Calculated properties

At the r²SCAN level, a neutral B vacancy in Y3Fe2B2N3 (space group I4/mmm) (50-atom cell) shows an average outward movement of the atoms coordinating the defect site of -0.081 angstrom and a maximum host-atom displacement Δr_max of 0.081 angstrom.
According to r²SCAN, a tin-on-vanadium substitution in corundum-type V2O3 (space group R-3c) (1 in every 16 substituted) has a density of electronic states g(E) within roughly 0.4 eV on either side of the Fermi level of 0.437 states/eV per atom, a spin polarization near EF of 99.48 %, a total magnetization of the cell of 31 Bohr magnetons and a max. atomic spin moment ms of 1.726 Bohr magnetons.
According to HSE, HfSn2GeO8 (space group Cmmm) has a calculated E_gap of 3.71 eV.
According to GGA-PBEsol, LiBa3SrB3N6 (space group R-3m) has a calculated E_gap of 2.13 eV.
According to PET-OMAD-S (machine-learned potential), K2AuBr4 (space group P4/mmm) has an E_f of -1.16 eV/atom.
According to PET-OMat-S (machine-learned potential), a calcium-on-magnesium substitution (12-fold site) in SrMg6Zn4 (space group P-6m2) (1 in every 18 substituted) has a substitutional energy of 0.00 eV.
According to PET-OMat-S (machine-learned potential), Cs4CrSe4 (space group I-42m) has an E_f of -0.98 eV/atom.
At the r²SCAN level, PtPd8As2 (space group P-1) shows a density of electronic states g(E) within roughly 0.4 eV on either side of the Fermi level of 0.640 states/eV per atom.
At the r²SCAN level, a neutral iron-site vacancy (site 2 of 2) in angelellite (Fe4As2O11) (34-atom simulation cell) (remark: not the ground state) shows a total magnetization of the cell of 32 Bohr magnetons and a max. atomic spin moment ms of 4.019 Bohr magnetons.
At the optPBE-vdW level, Mg8Pd19AuP8 (space group I4/mmm) shows a density of electronic states g(E) within roughly 0.4 eV on either side of the Fermi level of 0.234 states/eV per atom.
At the GGA-PBEsol level, a neutral cadmium-site vacancy (site 3 of 3) in Cd3Hg3SeTe5 (space group P1) (24-site supercell, all Δμ = 0 relative to the elemental phases) shows a ΔEf of 2.16 eV.
According to HSE, a MgAs2O6(11-20) slab (space group P-31m) (7.2 Å thin film) has a calculated E_gap of 3.89 eV.
At the HISS level, the (010) surface of NiAgIn2 (space group Imm2) (4.3 Å film) (remark: doubtful: the cells may differ in a second way, such as a distortion that only some of them made, so their differences needn't come from the stated change) shows a density of electronic states g(E) within roughly 0.2 eV on either side of the Fermi level of 0.505 states/eV per atom.
According to HSE, an arsenic-on-tellurium substitution (site 1 of 3) in MgTe (space group R3m) (1 in every 21 substituted) has a substitutional energy of 2.32 eV.
According to r²SCAN, NbPd14Ag (space group P4/mmm) has a density of electronic states g(E) within roughly 0.4 eV on either side of the Fermi level of 1.013 states/eV per atom.
At the r2SCAN+D3(BJ) level, a hafnium-on-niobium substitution (site 3 of 3) in 4Ha-NbSe2 (1 in every 12 substituted) shows a unit cell dimension a of 3.476 angstrom, a c-axis length of 25.37 angstrom, a doped-site bond distance d_avg, averaged over the 6 nearest neighbours of 2.659 angstrom and a relative variation of the volume per atom of 1.075 %.